- alpha-quartz SiO2 (P3221), Ge on Si's site next to S on O's site, charge +1, spin 1/2, about C1 symmetry: PBEsol on HSE06 geometries combined contribution of all germanium atoms to the net spin magnetisation 0.00 electrons, combined contribution of all oxygen atoms to the net spin magnetisation 0.31 electrons, combined contribution of all sulfur atoms to the net spin magnetisation 0.69 electrons, combined contribution of all silicon atoms to the net spin magnetisation 0.00 electrons
- MoCl₄* dissociation to MoCl₃* + Cl* on the (110) face of Si-terminated Mo₃Si carrying 3.7 N(CH₃)₂ per nm², simulation cell of 1.35 nm² in the surface plane: harmonic transition-state theory on r2SCAN+rVV10//rev-vdW-DF2 (remark: the same calculation in rev-vdW-DF2 missed its lab check on clean surfaces' barriers; the layer rearranges into a higher form than its reference, and a lower one may exist; the search may have missed a lower arrangement of the layer; may be too fast, as any rise to the separated fragments isn't counted) log10(k_f/s⁻¹) at 200 °C 5.8, log10(k_f/s⁻¹) at 300 °C 7.1, log10(k_f/s⁻¹) at 400 °C 8.0, log10(s_r) at 300 °C, with s_r the reactive sticking coefficient without blocking by the layer 0.0
- Mo(acac)3 adsorbed on Mo(110) precovered with 11.4 Si per nm², 1.75 nm² cell, acac: acetylacetonate: RPBE//rev-vdW-DF2 (remark: the same calculation in rev-vdW-DF2 missed its lab check on clean surfaces) energy of adsorption (negative = exothermic) 1.00 eV
- a-Si₃N₄ with 4.3 NH₂/nm² and 4.3 NH/nm², etch step (*N)2(*NH)SiF + H2O(g) → (*N)2SiF(OH)···*NH2 (H2O adding across the Si-N back bond (to *NH)), initial d(Si–F) = 1.61 Å and d(Si–N) = 1.70, 1.78, 1.82 Å at the reacting Si, cell area 1.16 nm²: HSE06-D3(BJ)//r2SCAN+rVV10 (remark: one patch of a glass that a learned potential made; one site of one small amorphous model; the surface is metastable, as it has a lower form) computed E_gap (thin slab, incl. surface states, before reaction) 4.55 eV, pre-reaction highest occupied energy level of the slab with respect to vacuum -5.40 eV, lowest unoccupied orbital energy of the initial slab on the absolute vacuum scale -0.85 eV, computed gap between the highest occupied and lowest unoccupied levels of the thin slab at the TS, including surface states 4.49 eV
- H loss from SiH₄* to give SiH₃* and H* on the Si-terminated (112) facet of tetragonal-phase WSi₂ already carrying 16.9 F adatoms per nm², simulation cell of 1.24 nm² in the surface plane: r2SCAN+rVV10//rev-vdW-DF2 (remark: the same calculation in rev-vdW-DF2 missed its lab check on clean surfaces' barriers; the layer has a lower arrangement that the search missed; the surface itself rearranges; the layer rearranges into a higher form than its reference, and a lower one may exist; may include a further rebuilding of the surface) transition-state level on the energy profile, with the gas-phase reactant as zero 1.52 eV, transition-state destabilization relative to the clean surface, both energies referenced to the gas (positive = less stable) 1.37 eV
- monoclinic zirconium(IV) oxide, Hf–Ta complex (HfZr–TaZr), charge +1, atom: Hf with 7 O at 2.05 to 2.29 Å, part of the defect: DFT (r2SCAN) ground-state partial charge on hafnium from Bader analysis 2.66 e
- chlorine-on-oxygen substitutional defect in In₂O₃ (amorphous), mean over 3 sites with 4 In around the defect's anion, Fermi level at the conduction band minimum, against ½Cl2 and ½O2: hybrid DFT (HSE06) (remark: a learned potential made the glass; not checked against measurements; some sites trap no further electrons) formation energy at charge +1 1.50 eV
- monoclinic hafnium(IV) oxide, Al–Cu complex (Al_Hf–Cuᵢ), charge +3, spin 1/2, about C1 symmetry, nucleus: Hf with 7 O at 2.02 to 2.21 Å, 2.18 Å from the atom with the most spin: hybrid DFT (HSE06) (remark: the isotropic part lacks core polarization) smallest-magnitude principal value of the ¹⁷⁷Hf hyperfine tensor -15.2 MHz, ¹⁷⁷Hf principal hyperfine coupling constant (middle by magnitude) -16.5 MHz, ¹⁷⁷Hf A-tensor eigenvalue of largest magnitude -17.8 MHz